rev-vdW-DF2 run on H2* dissociation to 2 H* on Al3Ti(110) (Al-terminated, 11.4 Cl/nm² precoverage), surface cell area 1.4 nm² (remark: the layer has a lower arrangement that the search missed; the barrier may be far too high, as the path may not begin at the reactant's lowest pose; the surface itself rearranges; may include a further rebuilding of the surface; a lower path may have been missed; DFT didn't follow the whole path) finished: breaking H–H bond length in the transition state = 1.04 Å, TS imaginary mode frequency with a frozen slab (absolute value) = 722 cm^-1, net adsorbate charge at the transition state from Bader analysis = -0.65 e, ZPVE correction to the forward barrier height = -0.07 eV
rev-vdW-DF2 run on the reaction H2* + Cl* → HCl* + H* on Si-terminated TaSi2(10-12) precovered with 9.2 Cl per nm², 1.53 nm² cell (remark: the layer has a lower arrangement that the search missed; the surface itself rearranges; may include a further rebuilding of the surface; the layer is metastable) finished: breaking H–H bond length in the transition state = 1.02 Å, H–Cl distance in the transition state, forming bond = 1.57 Å, TS imaginary mode frequency with a frozen slab (absolute value) = 530 cm^-1, net adsorbate charge at the transition state from Bader analysis = -0.48 e, ZPVE correction to the forward barrier height = 0.01 eV
rev-vdW-DF2 run on the reaction H2* → 2 H* on Si-terminated Mo3Si(110) precovered with 8.9 Si per nm², 1.35 nm² cell (remark: DFT didn't follow the whole path) finished: breaking H–H bond length in the transition state = 0.77 Å, TS imaginary mode frequency with a frozen slab (absolute value) = 459 cm^-1, net adsorbate charge at the transition state from Bader analysis = -0.03 e, ZPVE correction to the forward barrier height = 0.02 eV
rev-vdW-DF2 run on surface dissociation step H2(ad) → 2 H(ad) on molybdenum(321) with a pre-existing bromine coverage of 7.2 atoms per nm², surface cell area 1.11 nm² finished: breaking H–H bond length in the transition state = 1.17 Å, TS imaginary mode frequency with a frozen slab (absolute value) = 932 cm^-1, net adsorbate charge at the transition state from Bader analysis = -0.36 e, ZPVE correction to the forward barrier height = -0.10 eV